Computed values

excess carbon atom in a-Mo2C, in one cell, at the highest saddle of the easiest endless path, with nearby atoms C 1.41, Mo 2.05, Mo 2.07, Mo 2.08, Mo 2.60 Å away by DFT-r2SCAN (remark: a learned potential made the glass) => Bader charge on C -0.61 e, approx. partial volume V_C 5.9 Å³, max. displacement u_max of the host atoms (reached by C) 0.60 angstrom
vitreous Nb2O5, reaction Nb-O + HBr → Nb-Br + H-O of one molecule with one Nb-O bond, attack on the Nb of an NbO5 unit at one 2.09 Å bond chosen for a low saddle point, leaving O shared by 2 Nb with a bridging angle of 127° by PBE0-D3(BJ) on r²SCAN+rVV10 geometries (remark: a learned potential made the glass; the molecule falls apart with no barrier; the attacked bond doesn't fully break) => calculated product-state energy gap of the cell at the Gamma point 4.26 eV
Ni3Si (Pm-3m, No. 221), substitutional osmium on the silicon site (Os_Si), rich limits from the elemental reference phases or the onset of spontaneous vacancy formation, neglecting secondary compound phases by DFT-r2SCAN (remark: not checked against measurements) => defect formation energy of dissolved Os, Ni-rich chemical potentials, bulk Os reference 1.40 eV, defect formation energy of dissolved Os, Si-rich chemical potentials, bulk Os reference 3.14 eV
isolated Rh atom dissolved in a-SiOₓ of composition x = 1.5, charge q = +1, average of all cells by DD-PBE0 on r²SCAN geometries (remark: not checked against measurements; the glass is a bond-switching model; charge or spin leaves the guest in some cells; an electronic state is unsure; a lower path may be missing) => energy barrier to migrate 10 Å from the most stable site 3.51 eV
wurtzite GaN (P63mc), interstitial Na, charge +1, no free-carrier scattering, averaged over directions by PBEsol (partly with r²SCAN force constants) + T-matrix and Boltzmann transport (remark: the same calculation in r2SCAN missed its lab check on dopants that give free carriers; the defect's scattering is probably a little low) => lattice contribution to the thermal conductivity at room temperature with 1 × 10¹⁷ defects per cm³ 224 W m-1 K-1, κ_L at room temperature with 1 × 10¹⁸ defects/cm³ 221 W m-1 K-1, κ_ph (T = 300 K, n_def = 1 × 10¹⁹ cm⁻³) 200 W m-1 K-1, phonon thermal conductivity at room temperature and a defect density of 1 × 10²⁰ cm⁻³ 135 W m-1 K-1, phonon heat conductivity for 1 × 10²¹ defects per cubic centimeter at room temperature 66.3 W m-1 K-1
W2C (P-31m, No. 162), substitutional platinum on the tungsten site (Pt_W) by RPBE on r²SCAN geometries (remark: not checked against measurements) => solution energy of Pt relative to bulk Pt and bulk W 1.34 eV
Ir (Fm-3m, No. 225), Mn_Ir-N_i pair, separated by 4.22 Å, 1 host atom adjacent to both, 4 Ir around N, 108-site supercell by DFT-r2SCAN => change in total relaxation volume on association of the two defects -0.3 Å³, greatest distance moved by a host atom 0.28 angstrom, Bader charge on Mn 0.98 e, shortest manganese-iridium distance 2.54 angstrom, displacement of Mn from the ideal lattice site 0.06 angstrom, Bader charge on N -0.85 e
m-HfO2, yttrium–zirconium defect pair (Y_Hf–Zr_Hf), charge +1, spin 1, about C1 symmetry, nucleus: O with 2 Hf at 2.10 to 2.12 Å, 1 Y at 2.25 Å and 1 O at 2.27 Å, 2.65 Å from the atom with the most spin by DD-PBE0 on HSE06 geometries => ¹⁷O isotropic hyperfine coupling constant -30.0 MHz, uniaxial hyperfine constant b of the oxygen-17 nucleus (A∥ = a + 2b) -38.2 MHz, ¹⁷O nuclear quadrupole coupling e²Qq/h -8.80 MHz, Voronoi atomic spin population ρ 0.488 electrons
ZrB2 (P6/mmm, No. 191), AlB2-type phase, stretched in the [0001] direction under uniaxial stress conditions by DFT-PBEsol => true stress in tension at 15% strain 42.9 GPa, true stress in tension at 17.5% strain 47.0 GPa, true stress in tension at 20% strain 50.5 GPa, true stress in tension at 22.5% strain 53.4 GPa, true stress in tension at 25% strain 55.5 GPa, true stress in tension at 27.5% strain 56.9 GPa
4L GaS (AbbA BccB CbbC AccA stacking), anion positions in capital letters, lowest atomic plane first by rev-vdW-DF2 (remark: not checked against measurements; this method probably binds layers somewhat too strongly) => binding energy per interface between layers 15.85 meV/Å²
wet-etch step in which aqueous F⁻ together with NH4⁺ breaks the Si-Ge bond of SiH2(OH)-GeH3 (cluster model for SiGe), with 3 extra water molecules treated explicitly, 1 mol L⁻¹ preassembled etchant, via an associative pathway by PBE0-D3(BJ)/SMD//B3LYP-D4 (remark: this method missed its lab check) => G_rel of the product complex (25 °C, reference: infinitely separated reactants) -51.0 kJ mol⁻¹
amorphous Ga-Zn-O with Ga:Zn = 2:1, Ga atom (with a share of the trapped electrons; neighbours O at 1.89, 1.91 and 1.95 Å; nearest metal Ga at 2.47 Å; 4.14 Å from the defect) at interstitial H (charge -1; as a hydroxyl; nearest metals Ga at 2.5 Å, Ga at 2.7 Å, Ga at 3.1 Å, Ga at 3.3 Å and Ga at 3.3 Å) by LAK ΔSCF on r²SCAN geometries (remark: not checked against measurements; a learned potential made the glass; metals trap two of the electrons; includes a lasting rearrangement of the glass; without the cell's charged background, about 0.2 eV higher per unit of positive charge) => gallium 2p core-level binding energy minus its mean value in the film without defects -0.02 eV
monoclinic ZrO2 (P21/c), Ti on Zr's site next to Y on Zr's site, in its lowest form at each charge by DFT-HSE06 (remark: the pair may not be bound; the supercell may bias an open shell's anisotropy; not checked against measurements) => lowest principal elastic dipole moment at charge -2 and E_F = E_v (positive sign: defect expands the lattice) 1.5 eV, middle principal elastic dipole moment at charge -2, Fermi level at VBM (sign convention: positive expands the crystal) 3.4 eV, maximum eigenvalue of the elastic dipole tensor P_ij for q = -2 and E_F = E_VBM (positive = expansive) 12.6 eV
amorphous InGaZnO4 generated with a cooling rate of 270 K/ps, O atom (neighbours Zn at 1.97 Å (which has 4 O), Zn at 1.99 Å (4 O), In at 2.16 Å (4 O), Zn at 2.24 Å (4 O); 4.4 Å from the defect) at an O vacancy holding one H (charge 0; as H on metal; the missing O was bonded to 1 In and 2 Ga; nearest metals Ga at 1.7 Å, Ga at 1.7 Å, Zn at 2.9 Å, In at 3.4 Å and Zn at 3.5 Å) by LAK on r²SCAN geometries (remark: a learned potential made the glass; this form is never the stable one in HSE06) => s-orbital spin population in the atom's PAW sphere 0.008 electrons, n_p↑ − n_p↓ within the atomic PAW sphere 0.098 electrons
amorphous SiO2 surface at a coverage of 4.1 OH per nm², C atom (in a molecule with no bond to the surface; bonded to 2 H and O) of intact adsorbed HCHO, coverage 0.69 × 10¹⁴ cm⁻² by r²SCAN+rVV10 (remark: one small patch, and a learned potential made the glass; the surface is metastable, as it has a lower form; at best metastable, as a reacted form is lower) => r(C-H) 1.10 angstrom, r(C-O) 1.21 angstrom, height above the topmost non-hydrogen atom of the adsorbate-free surface -0.9 angstrom
Zn2SnO4 (P4122) with H on 1.56% of the O sites (7.7×10²⁰ cm⁻³), periodic array of neutral dopants, site beside 3 Zn and 1 Sn, at the undoped r2SCAN lattice, site symmetry 1, no spin-orbit coupling by TASK on r²SCAN geometries (remark: the same calculation in HSE06 missed its lab check) => electron optical mass 0.523 m_e, bare plasma energy 1.43 eV
O vacancy near the monoclinic-HfO2(001)/amorphous-SiO2 interface, d = 0.8 Å from interface 2 into m-HfO2 by DFT-HSE06 (remark: one site in one model; a lower state of another sort isn't counted; this method missed its lab check) => defect level (+2/+1) measured from the valence band edge of monoclinic HfO2 3.65 eV
Al(C2H5)3Cl on η2-CuAl(001), Al/Cu termination, axes chosen so that b < c < a by RPBE//rev-vdW-DF2 (remark: the same calculation in rev-vdW-DF2 missed its lab check) => formation energy relative to Al(s), CH4(g), HCl(g) and H2(g) 3.34 eV
TiSi2 (Cmcm), N trapped at a vacancy of Si, the lowest of the inequivalent Si sites, N next to 3 Si and 2 Ti by r²SCAN+rVV10 on rescaled r²SCAN geometries (remark: not checked against measurements) => ZPE-uncorrected E_bind(N_i–vacancy) with attraction taken as positive 0.59 eV, zero-point-corrected vacancy binding energy E_bind of interstitial N (ZPE from r2SCAN, positive when binding is favorable) 0.60 eV
amorphous Ga-Zn-O with Ga:Zn = 1:5, O atom (bonded to 2 Ga and 1 Zn; 3.31 Å from the defect) at an O vacancy with one H 2.5 Å away (charge -1; as H on metal; the missing O was bonded to 1 Ga and 3 Zn; the metals nearest to the vacant site are Ga at 1.6 Å, Zn at 1.6 Å, Zn at 1.7 Å, Zn at 2.5 Å and Ga at 3.2 Å) by DFT-r2SCAN (remark: such values missed their lab check; a learned potential made the glass; metals trap two of the electrons, and in HSE06 such forms are almost never as stable as charge +1) => ¹⁷O C_Q 5.16 MHz, electric field gradient asymmetry parameter 0.48
antiparallel bilayer ZnI2 (CdI2 structure) in AbC AcB stacking, anion positions in capital letters, lowest atomic plane first by optB86b-vdW (remark: not checked against measurements) => VBM relative to the vacuum level above -6.122 eV, E_CBM − E_vac (top side) -4.306 eV
bare (10-10) facet of hexagonal wurtzite ZnO, C atom (in C2H6N; bonded to 3 H and N; one of 2 alike) of the adsorbed product of the step ZrCp(NMe2)3 → Zr(C5H5)(NMe2)2* + NMe2*, coverage 0.75 × 10¹⁴ cm⁻² by r²SCAN+rVV10 (remark: the product may have lower forms) => C-H bond length (min) 1.09 angstrom, longest C-H bond distance 1.10 angstrom, r(C-N) 1.46 angstrom, height above the topmost non-hydrogen atom of the adsorbate-free surface 2.4 angstrom
amorphous In-Zn-O with In:Zn = 2:1, O atom (bonded to 3 In; 2.67 Å from the defect) at interstitial H (charge -1; as H on metal; nearest metals Zn at 1.7 Å, In at 2.1 Å, In at 2.2 Å, In at 3.0 Å and In at 3.0 Å) by DFT-r2SCAN (remark: such values missed their lab check; a learned potential made the glass; usually not the lowest form at this charge) => ¹⁷O C_Q 4.16 MHz, electric field gradient asymmetry parameter 0.23
bare tetragonal SrTiO3(001), TiO2-ended, ordered monolayer of the alcohol C18H38O (R-OH → RO* + H*, R = octadecyl, H* on a surface anion) by r²SCAN+rVV10 on rev-vdW-DF2 geometries (remark: not checked against measurements; a small difference, which magnifies errors; at one density or more, protons moved, so the layer isn't quite the equation's product) => differential reaction energy per molecule from 3.30 to 4.95 molecules/nm² (negative = favorable) -2.8 eV